Simulation summary

Compound & Case & Theory & Remark & Minimum energy thermochemically required for the reaction at 0 K [eV] \\
\hline
fragmentation of a free IrCl molecule into the Ir⁻ anion and atomic chlorine upon electron capture & - & r2SCAN-D4//ωB97X-D3(BJ) & not checked against measurements; includes a large, rough spin-orbit shift & 2.12 \\
the gas-phase ion-pair formation e⁻ + Ru(CO)(CNMe) → Ru(CO)⁺ + CNMe⁻ (as loosely held pieces) + e⁻ & CNMe: methyl isocyanide & r2SCAN-D4//ωB97X-D3(BJ) & not checked against measurements; a ground state's spin is unsure & 9.95 \\
the gas-phase dissociative electron attachment e⁻ + MoO2(OEt) → MoO2⁻ + OEt & - & ωB97M-V//ωB97X-D3(BJ) & not checked against measurements; a structure keeps a stray imaginary mode & 2.30 \\
electron-impact fragmentation of MoO(NH$_2$)$_2$ gas into the positive ion MoO(NH$_2$)⁺ and the negative ion NH$_2$⁻ & - & ωB97M-V//ωB97X-D3(BJ) & not checked against measurements; a ground state's spin is unsure & 10.57 \\
electron ionization of gaseous VO(NH$_2$)$_3$ with neutral loss of VO(NH$_2$)$_2$ to leave NH$_2$⁺ and 2 free electrons & - & B2GP-PLYP-D3(BJ)//ωB97X-D3(BJ) & not checked against measurements & 14.54 \\
the gas-phase ion-pair formation e⁻ + ZnMe(hfac) → Zn(hfac)⁻ + CH3⁺ + e⁻ & hfac: hexafluoroacetylacetonato & B2GP-PLYP-D3(BJ)//ωB97X-D3(BJ) & not checked against measurements & 10.50 \\
gas-phase dissociative electron attachment e⁻ + Zr(NMe2)2(OH)2 → Zr(NMe2)2(OH)⁻ + OH & - & r2SCAN-D4//ωB97X-D3(BJ) & not checked against measurements & 5.12 \\
gas-phase ion-pair formation e⁻ + RuCpEt(CO)2 → RuCp(CO)2⁻ + C2H5⁺ + e⁻ & - & PBE0-D3(BJ)//ωB97X-D3(BJ) & not checked against measurements & 8.52 \\
AsOBr⁺ formation from gas-phase AsO$_2$Br (e⁻ + AsO$_2$Br → AsOBr⁺ + O + 2e⁻) & - & B2GP-PLYP-D3(BJ)//ωB97X-D3(BJ) & not checked against measurements & 13.45 \\
gas-phase ion-pair formation e⁻ + BH(NEtMe) → B(NEtMe)⁺ + H⁻ + e⁻ & - & CCSD(T)//ωB97X-D3(BJ) & not checked against measurements & 10.33 \\
the gas-phase dissociative electron attachment e⁻ + TiCp(OMe)3 → Ti(OMe)3⁻ + Cp & - & ωB97M-V//ωB97X-D3(BJ) & not checked against measurements & 2.77 \\
gas-phase dissociative electron attachment e⁻ + ZrCl3(OSiMe3) → ZrCl3⁻ + OSiMe3 & - & B2GP-PLYP-D3(BJ)//ωB97X-D3(BJ) & not checked against measurements; a ground state's spin is unsure; spin-contaminated & 4.67 \\
EI fragmentation pathway SiH + e⁻ → Si⁺ + H + 2e⁻ (gas phase) & - & ωB97M-V//ωB97X-D3(BJ) & not checked against measurements & 10.99 \\
W(NH$_2$)⁺ formation from gas-phase WF(NH$_2$) (e⁻ + WF(NH$_2$) → W(NH$_2$)⁺ + F + 2e⁻) & - & PBE0-D3(BJ)//ωB97X-D3(BJ) & not checked against measurements; a ground state's spin is unsure & 12.57 \\
gas-phase dissociative electron attachment e⁻ + AlCl(OEt) → AlCl⁻ + OEt & - & ωB97M-V//ωB97X-D3(BJ) & not checked against measurements; a structure keeps a stray imaginary mode & 2.55 \\
the gas-phase dissociative electron attachment e⁻ + AlCl(NH3) → Al(NH3)⁻ (as loosely held pieces) + Cl & - & B2GP-PLYP-D3(BJ)//ωB97X-D3(BJ) & not checked against measurements & 5.09 \\
gas-phase DEA channel InF$_3$(C$_2$H$_4$) + e⁻ → InF$_2$(C$_2$H$_4$)⁻ (as loosely bound fragments) + F & - & ωB97M-V//ωB97X-D3(BJ) & not checked against measurements & 1.70 \\
EI fragmentation pathway BiS + e⁻ → Bi⁺ + S + 2e⁻ (gas phase) & - & PBE0-D3(BJ)//ωB97X-D3(BJ) & not checked against measurements; an atom's spin-orbit lowering may be too small & 10.72 \\
gas-phase dissociative electron attachment e⁻ + InMe(OSiMe3) → In(OSiMe3)⁻ + CH3 & - & PBE0-D3(BJ)//ωB97X-D3(BJ) & not checked against measurements & 0.26 \\
reaction CH$_2$ClBr(g) + e⁻ → CH$_2$Cl⁻(g) + Br(g) & - & CCSD(T)//ωB97X-D3(BJ) & not checked against measurements & 2.03 \\
the gas-phase dissociative electron attachment e⁻ + AsOI2 → AsOI + I⁻ & - & CCSD(T)//ωB97X-D3(BJ) & not checked against measurements & -2.64 \\
gas-phase ion-pair formation e⁻ + GaH2(NHtBu) → GaH2⁻ + NHtBu⁺ (rearranged) + e⁻ & - & r2SCAN-D4//ωB97X-D3(BJ) & not checked against measurements & 7.46 \\
gas-phase dissociative ionization e⁻ + InMe2(iPr) → InMe(iPr) + CH3⁺ + 2 e⁻ & - & B2GP-PLYP-D3(BJ)//ωB97X-D3(BJ) & not checked against measurements & 12.36 \\
the gas-phase ion-pair formation e⁻ + AlCl3(CO) → AlCl2(CO)⁺ + Cl⁻ + e⁻ & - & CCSD(T)//ωB97X-D3(BJ) & not checked against measurements & 8.57 \\
gas-phase ion-pair formation e⁻ + Ti(NMe2)(OH)3 → Ti(OH)3⁺ + NMe2⁻ + e⁻ & - & ωB97M-V//ωB97X-D3(BJ) & not checked against measurements & 9.85 \\
gas-phase dissociative ionization e⁻ + GeH2Et → GeHEt⁺ + H + 2 e⁻ & - & B2GP-PLYP-D3(BJ)//ωB97X-D3(BJ) & not checked against measurements & 10.46 \\
OH⁻ formation from MgF(OH) by gas-phase DEA with loss of neutral MgF & - & B2GP-PLYP-D3(BJ)//ωB97X-D3(BJ) & not checked against measurements & 2.85 \\
gas-phase dissociative electron attachment e⁻ + Zn(OH)(iPr-amd) → Zn(OH) + iPr-amd⁻ & iPr-amd: N,N'-diisopropylacetamidinato & PBE0-D3(BJ)//ωB97X-D3(BJ) & not checked against measurements & 1.83 \\
gas-phase dissociative electron attachment e⁻ + SiBr(NMe2) → Si(NMe2)⁻ + Br & - & B2GP-PLYP-D3(BJ)//ωB97X-D3(BJ) & not checked against measurements; a ground state's spin is unsure & 3.70 \\
gas-phase ion-pair dissociation e⁻ + AsF$_2$Cl → AsF$_2$⁺ + Cl⁻ + e⁻ & - & CCSD(T)//ωB97X-D3(BJ) & not checked against measurements & 8.96 \\
the gas-phase dissociative ionization e⁻ + CBr2 → CBr⁺ + Br + 2 e⁻ & - & ωB97M-V//ωB97X-D3(BJ) & - & 11.32 \\
gas-phase dissociative ionization e⁻ + InMe(Me-amd) → InMe⁺ + Me-amd + 2 e⁻ & Me-amd: N,N'-dimethylacetamidinato & ωB97M-V//ωB97X-D3(BJ) & not checked against measurements & 9.34 \\